Simulation summary

ZrTiO4 (Cm), +1.2% biaxial strain in the (010) plane; rigid-ion Morse (force field); average volume per atom: 13.9 A^3/atom
Mn2CuZn (P4/mmm); PBE (remark: not the ground state); average volume per atom: 13.4 A^3/atom
SrCaGaTaO6 (I-4), (001) biaxial strain, ε = +1.2%; r2SCAN; ε⊥ (normal to the (001) plane): -0.932 %
AuAg8In2Sb (Amm2); PBEsol; average volume per atom: 18.3 A^3/atom
TiSiO4 (Cmmm), +1.6% biaxial strain in the (010) plane, other dimensions held; PET-OMat-S (machine-learned potential); lowest zone-center optical phonon frequency (negative if imaginary): -107.2 1/cm
chalcopyrite AgInSe2 (I-42d); PET-OMat-S (machine-learned potential); formation enthalpy: -0.43 eV/atom [lab value: formation enthalpy = -241.8 kJ/mol]
CaLa2HfZn4 (R-3m); LDA; calculated band gap: 0.00 eV
SnCSe4 (C2/m); WC; average DOS within approximately ±0.4 eV of the Fermi level: 0.394 states/eV per atom